Simulation summary

oxygen-assisted abstraction Rh(CH2CHCH2)3* + O* → Rh(CH2CHCH2)2* + CH2CH(CH2)O* on Rh(211) precovered with 7.9 O per nm², 1.78 nm² cell
functional: optB88-vdW//rev-vdW-DF2
remark: the same calculation in rev-vdW-DF2 missed its lab check on clean surfaces' barriers; the layer rearranges into a higher form than its reference, and a lower one may exist; the barrier may be far too high, as the path may not begin at the reactant's lowest pose; the surface itself rearranges; only an estimate, as no saddle converged
activation energy relative to the separately adsorbed reactants: 2.26 eV